First-principles data

We ran PBEsol+D3(BJ) on a nanosheet of AlGeTe3 (space group P-31m) (thickness of 2 layers) and found that its hole eff. mass (directional harmonic avg.) is 0.219 m₀.
When BiSb5Se9 (space group Cm) is calculated with r²SCAN+D3(BJ) (remark: doubtful: the gap is so narrow that the bands may be inverted), the hole eff. mass (directional harmonic avg.) is 0.209 m₀.